MS0 predicts that CrPbRh2 (space group I4/mmm) has a net magnetization of 0.00 μB/atom.
r2SCAN gives CoFe6Ni7 (space group P4/mmm) (at 1.5 gigapascals) a net magnetization of 1.71 μB/atom.
PBEsol predicts that Co8Fe4GeSi3 (space group Pm-3m) has a net magnetization of 1.30 μB/atom.
BEEF-vdW gives Al3CoNi2 (space group Cmmm) (at the lattice parameters of Ru2CoAl3) a net magnetization of 0.12 μB/atom.
HISS gives Ag2Li2MoO4 (space group C2/m) (at the lattice parameters of Na2Li2MoO4) a net magnetization of 0.11 μB/atom.
PBEsol predicts that AgCo6Ni (space group P4/mmm) (at 6 gigapascals) has a net magnetization of 1.32 μB/atom.
PBEsol gives Co2Fe3MnNi6 (space group Pm) a net magnetization of 1.47 μB/atom.
PBEsol gives CrIr4PdRh2 (space group P-4m2) a net magnetization of 0.04 μB/atom.
PBEsol gives Se4Ti3 (space group C2/m) (uniaxial [001] strain of -0.75%) a net magnetization of 0.07 μB/atom.
LDA predicts that CoFePd6 (space group P4/mmm) (at 10 gigapascals) has a net magnetization of 0.86 μB/atom.
PBEsol predicts that AlMnPt2 (space group Cmmm) (biaxially strained by +2% in the (010) plane) (remark: not the ground state) has a net magnetization of 1.05 μB/atom.
N12 predicts that B2 cobalt monosilicide (uniaxial [001] strain of +0.8%) has a net magnetization of 0.23 μB/atom.
HSE06 predicts that AgAuGa2Sm (space group P4/nmm) has a net magnetization of 1.23 μB/atom.
optB86b-vdW predicts that Cu3Au-type InNi3 (shear strain of +3% between the [001] and [110] directions) has a net magnetization of 0.18 μB/atom.
PBEsol gives Ti (space group Fd-3m) a net magnetization of 1.08 μB/atom.
TASK predicts that F8InLi2Ni (space group Cmmm) (at 3 gigapascals) has a net magnetization of 0.25 μB/atom.
LDA (VWN) predicts that VS2 (space group Fmm2) has a net magnetization of 0.00 μB/atom.
PBEsol predicts that Fe2Mg4NbRh8Zr (space group I4/mmm) has a net magnetization of 0.54 μB/atom.
PBEsol gives F5FrKMn (space group Pmmm) a net magnetization of 0.00 μB/atom.
r2SCAN gives Mn3MoSe4 (space group P-43m) (remark: doubtful) a net magnetization of 1.38 μB/atom.
vdW-DF-cx predicts that Fe2MnNi (space group P4/mmm) ((001)-plane biaxial strain: +1.6%, cell clamped out of plane) (remark: doubtful) has a net magnetization of 0.75 μB/atom.
PBEsol gives HfCrRuAl (space group F-43m) (+1.6% biaxial strain in the (111) plane) (remark: doubtful: the k-mesh, or the interpolation on it, may be too coarse) a net magnetization of 0.75 μB/atom.
PBEsol predicts that lithium iron(III) oxide (LiFeO2) (space group I41/amd) (AFM ↑↓↑↓) has a net magnetization of 0.00 μB/atom.
LDA gives Ni3Rh (space group Pmmn) a net magnetization of 0.71 μB/atom.
PBEsol predicts that NiZrGeAs (space group P4/nmm) (+2.25% shear strain between [110] and [001]) has a net magnetization of 0.04 μB/atom.
mBEEF predicts that molybdenum iron boride (Mo2FeB2) (space group P4/mbm) (biaxially strained by +0.8% in the (110) plane) has a net magnetization of 0.45 μB/atom.
PBEsol predicts that Ca2Fe2N3Na (space group Cc) has a net magnetization of 0.00 μB/atom.
r2SCAN predicts that CoFeSi (space group P63/mmc) has a net magnetization of 1.06 μB/atom.
WC predicts that MgLa2CrO6 (space group R-3) has a net magnetization of 0.20 μB/atom.
LDA gives CoCu2I4 (space group Fmm2) ((001)-plane biaxial strain: +2.25%, cell clamped out of plane) a net magnetization of 0.00 μB/atom.
r2SCAN gives Co2NiPt2 (space group Imm2) (biaxially strained by -2.25% in the (001) plane) a net magnetization of 1.06 μB/atom.
TM predicts that CrIr2Rh (space group P4/mmm) has a net magnetization of 0.32 μB/atom.